Computed values

low-k organosilicate glass (SiCOH) with a 1:3 CH3:Si ratio (Si30C10O55H30 supercell), one N2 molecule, in the limiting constriction of one cell, whose centre lies 1.83 Å from the nearest atom of the undistorted network, shortest contact 2.46 Å for N···H by r2SCAN on r2SCAN+rVV10 geometries (remark: not checked against measurements; the glass is a bond-switching model) => barrier to permeation (highest point of the easiest path through the glass, relative to the free gas) 0.58 eV, barrier to diffusion (highest point of the easiest path through the glass, relative to the lowest site) 0.63 eV